DFT results

| compound | symmetry | functional | result |
|---|---|---|---|
| C5A3 (Ca$_5$Al$_6$O$_{14}$) | - | r²SCAN | √⟨u²⟩ per Cartesian component for Ca at 298 K 0.090 Å; √⟨u²⟩ per Cartesian component for Al at 298 K 0.069 Å; √⟨u²⟩ per Cartesian component for O at 298 K 0.088 Å |
| KAg$_2$FeV$_2$O$_8$ | P-3 | r2SCAN+U | √⟨u²⟩ per Cartesian component for K at 298 K 0.158 Å; √⟨u²⟩ per Cartesian component for Ag at 298 K 0.119 Å; √⟨u²⟩ per Cartesian component for Fe at 298 K 0.087 Å; √⟨u²⟩ per Cartesian component for V at 298 K 0.081 Å; √⟨u²⟩ per Cartesian component for O at 298 K 0.123 Å |
| perovskite LaErO$_3$ | - | r²SCAN | √⟨u²⟩ per Cartesian component for La at 298 K 0.080 Å; √⟨u²⟩ per Cartesian component for Er at 298 K 0.064 Å; √⟨u²⟩ per Cartesian component for O at 298 K 0.098 Å |
| Ca$_2$P$_2$Se$_6$ | P2$_1$/c | r²SCAN | √⟨u²⟩ per Cartesian component for Ca at 298 K 0.134 Å; √⟨u²⟩ per Cartesian component for P at 298 K 0.099 Å; √⟨u²⟩ per Cartesian component for Se at 298 K 0.118 Å |
| MoN$_2$ | P-6m2 | r²SCAN | √⟨u²⟩ per Cartesian component for Mo at 298 K 0.038 Å; √⟨u²⟩ per Cartesian component for N at 298 K 0.053 Å |
| MgMnSnO4 | Imma | r2SCAN+U | √⟨u²⟩ per Cartesian component for Mg at 298 K 0.075 Å; √⟨u²⟩ per Cartesian component for Mn at 298 K 0.080 Å; √⟨u²⟩ per Cartesian component for Sn at 298 K 0.061 Å; √⟨u²⟩ per Cartesian component for O at 298 K 0.075 Å |
| Ni$_3$PtSi$_4$ | P2$_1$/m | r²SCAN | √⟨u²⟩ per Cartesian component for Ni at 298 K 0.069 Å; √⟨u²⟩ per Cartesian component for Pt at 298 K 0.062 Å; √⟨u²⟩ per Cartesian component for Si at 298 K 0.071 Å |
| PdSe6Br2 | P-1 | r2SCAN+rVV10 | √⟨u²⟩ per Cartesian component for Pd at 298 K 0.133 Å; √⟨u²⟩ per Cartesian component for Se at 298 K 0.147 Å; √⟨u²⟩ per Cartesian component for Br at 298 K 0.158 Å |
| CuHg2GaS4 | I-4 | r²SCAN | √⟨u²⟩ per Cartesian component for Cu at 298 K 0.131 Å; √⟨u²⟩ per Cartesian component for Hg at 298 K 0.155 Å; √⟨u²⟩ per Cartesian component for Ga at 298 K 0.099 Å; √⟨u²⟩ per Cartesian component for S at 298 K 0.106 Å |
| langasite-type Ca$_3$Al$_3$TaSi$_2$O$_{14}$ | - | r²SCAN | √⟨u²⟩ per Cartesian component for Ca at 298 K 0.098 Å; √⟨u²⟩ per Cartesian component for Al at 298 K 0.074 Å; √⟨u²⟩ per Cartesian component for Ta at 298 K 0.066 Å; √⟨u²⟩ per Cartesian component for Si at 298 K 0.072 Å; √⟨u²⟩ per Cartesian component for O at 298 K 0.093 Å |
| rhombohedral Zn$_2$GeO$_4$ | - | r²SCAN | √⟨u²⟩ per Cartesian component for Zn at 298 K 0.092 Å; √⟨u²⟩ per Cartesian component for Ge at 298 K 0.079 Å; √⟨u²⟩ per Cartesian component for O at 298 K 0.104 Å |
| PbVO$_3$Cl | Pnma | r2SCAN+rVV10 | √⟨u²⟩ per Cartesian component for Pb at 298 K 0.125 Å; √⟨u²⟩ per Cartesian component for V at 298 K 0.087 Å; √⟨u²⟩ per Cartesian component for O at 298 K 0.109 Å; √⟨u²⟩ per Cartesian component for Cl at 298 K 0.113 Å |